- N on O's site in a stack of monoclinic HfO2(010) between TiN(001) electrodes with 3.7 more O per nm², 4.3 Å from the electrode's outer plane at interface 1, in the monoclinic HfO2, at a site bonded to 3 Hf, 9.4×10¹³ per cm²: hybrid DFT (HSE06) (remark: one site in one model) Bader charge transfer from defect to electrode, in electrons gained by the electrode -0.37, length of the shortest bond formed by the N atom, with Hf 2.030 Å, atoms-in-molecules (AIM) net charge on the nitrogen atom -1.77 e
- oxygen vacancy in an O-excess (6.2 nm⁻²) stack of amorphous Al2O3 between W(110) electrodes, 5.7 Å from the electrode's outer plane at interface 2, in the amorphous Al2O3, at a site bonded to 3 Al, 8.8×10¹³ per cm²: LAK (remark: one site in one model; unstable Bader basins) Bader charge transfer from defect to electrode, in electrons gained by the electrode 0.01